DFT results

GGA-PBEsol run on ordered Cd₀.₅Hg₀.₅Te (space group P4/mmm) (remark: doubtful: it includes the strain energy of another functional's geometry) finished: energy of mixing from CdTe and HgTe in the Fm-3m structure = 0.650 meV/atom